Calculated properties

[HSE06] PtIn5 (space group I4/mcm), (100) surface, 3.5 Å film: work function Φ = 3.95 eV
[mBEEF] tetragonal TaPd2Cu (space group I4/mmm), (100) face, 7.7 Å slab: work function Φ = 4.83 eV
[PBEsol] SrPt2Si (space group P6222), (11-20) surface, 10.3 Å film: work function Φ = 3.83 eV
[HISS] orthorhombic CoCuInBi (space group Pmc2_1), (010) face, 16.4 Å slab: work function Φ = 4.41 eV
[HSEsol] tetragonal Ba2TaS2Se2 (space group I4/mmm), (100) face, 4.8 Å slab: work function Φ = 2.77 eV
[HSEsol] trigonal Ti2V4W3 (space group P-3m1), (11-20) face, 8.7 Å slab: work function Φ = 4.91 eV
[HSE06] tetragonal Y4SiSe3 (space group I4/mmm), (100) face, 8.6 Å slab: work function Φ = 2.79 eV
[PBEsol] LaPtGa2, (001) thin film, thickness: approx. 9 Å, indexing: ordered cell, substitution: In for outermost Ga: work function Φ = 4.20 eV